Calculated properties

Q: What does MACE-MPA-0 (machine-learned potential) give for O₄RhTa (P2/c)?
A: The lowest optical-branch frequency at the BZ center (negative for an imaginary mode) is 81.99 cm^-1.

Q: What does LDA give for As₂Be (C2/c) (remark: doubtful: it includes the strain energy of another functional's geometry)?
A: The E_f is -0.14 eV/atom.

Q: What does PBEsol+DMFT give for Ba₂CuF₂O₂ (I4/mmm)?
A: The maximum long-time d-shell magnetic moment in the paramagnetic phase is 0.780 μB and the maximum short-time (τ = 0) d-shell moment is 0.910 μB.

Q: What does PBEsol give for Cu substituting for Co in MnCo2Al (Fm-3m) (6.25% Cu)?
A: The density of states within about 0.4 eV of the Fermi energy is 0.597 states/eV per atom, the spin polarization around the Fermi energy is 52.97 %, the total spin magnetic moment of the cell is 33.85 μB and the largest local spin magnetic moment μ_spin is 2.702 μB.

Task: estimate the PET-MAD-S 1.6+D3(BJ) (machine-learned potential) result for AuBr₄Cl₂Cs₂Cu (I4/mmm).
Answer: lowest optical-branch frequency at the BZ center (negative for an imaginary mode) 22.40 cm^-1

Q: What does r2SCAN give for Bi₂Cu₂HfO₄SSe (Cmcm)?
A: The average distance d_avg from S to the 4 nearest atoms is 2.390 Å.

Task: estimate the HSEsol result for Zn substituting for Pt in L12 Pt3Ag (Pm-3m) (1 in 24).
Answer: density of states within about 0.4 eV of the Fermi energy 0.544 states/eV per atom

Task: estimate the HSE12s result for CrOZr₃ (Cmcm).
Answer: volume per atom 16.3 Å³/atom

Task: estimate the PBEsol result for P substituting for C (next to 3 Mo and 3 Zr) in Zr2TiMoC4 (R3m) (1 in 16) (remark: doubtful: the cell, or its vacuum, may be too small for this result).
Answer: substitutional energy -0.38 eV

Q: What does r2SCAN+D3(BJ) give for neutral tellurium on the mercury site (Te_Hg) (next to 4 S) in Cd₃Hg₂S₄Te (Imm2) (periodic cell with 30 atoms)?
A: The total spin magnetic moment of the cell is 2 μB and the largest local spin magnetic moment μ_spin is 0.687 μB.

Task: estimate the r2SCAN+D3(BJ) result for Fe₂SSe (P4mm).
Answer: lattice constant a 3.603 Å, c 5.198 Å, crystallographic density D_x 5.483 g/cm^3, mean nearest-neighbour distance 2.172 Å and average distance d_avg from Se to the 4 nearest atoms 2.285 Å

Task: estimate the HSE06 result for Br₆K₂Ru (C2/m).
Answer: E_f -1.16 eV/atom

Task: estimate the vdW-DF-C09 result for a lanthanum-on-barium substitution (La_Ba) in Ba₂Pt₃Si₄Zn (C222) (1 out of 6).
Answer: density of states within about 0.4 eV of the Fermi energy 0.452 states/eV per atom

Task: estimate the BEEF-vdW result for the (010) surface of Tl3SeF (P21/m) (6.3 Å film).
Answer: CBM depth below vacuum 3.34 eV

Q: What does WC give for a bismuth-on-tellurium substitution (Bi_Te) (next to 2 Cd and 2 Hg) in Cd₄HgS₃Te₂ (Cm) (1 out of 6) (remark: doubtful: it includes the strain energy of another functional's geometry)?
A: The substitutional energy is 1.42 eV.

Task: estimate the r2SCAN result for Co₂MoNi (Fmmm).
Answer: Θ_D (elastic) 526.6 K

Q: What does rVV10 give for ClSbSe (R3̄m)?
A: The calculated electronic band gap is 0.55 eV.

Task: estimate the r2SCAN result for a zirconium-on-gold substitution (Zr_Au) in AuPd₂ (I4/mmm) (1 out of 9) (remark: doubtful).
Answer: substitutional energy -3.68 eV

Task: estimate the r2SCAN result for the (010) surface plane of AcLaS₄ (Cm) (5.2 Å thick layer).
Answer: specific surface energy 0.54 J/m2

Task: estimate the r2SCAN result for Ba substituting for Sr (next to 12 Al, 3 Ca and 1 Sr) in Sr3CaAl8 (R3m) (1 in 12).
Answer: lattice constant a 5.802 Å, c 28.42 Å, average bond length at the dopant site (16 nearest neighbors) 3.454 Å and ΔV_atom/V_atom 0.641 %

Q: What does LDA give for the (100) surface plane of Br₄Cs₂Mg (I4/mmm) (13.4 Å thick layer)?
A: The ionisation energy is 5.71 eV.

Q: What does WC give for the (112̄0) surface plane of LaNiSb (P6₃/mmc) (8.7 Å thick layer) (remark: doubtful: it includes the strain energy of another functional's geometry)?
A: The specific surface energy is 1.30 J/m2.

Q: What does HSE06+D3 give for a sheet of SnPt2Se6 (P-31m) (1 layer)?
A: The m_e* is 0.48 m₀.

Task: estimate the r2SCAN result for the (001) surface of Cr2Rh5 (C2/c) (10.1 Å film) (remark: doubtful).
Answer: mean nearest-neighbour distance 2.557 Å, slab thickness d between the centres of the outermost atoms 9.655 Å and shortest nearest-neighbor distance 2.480 Å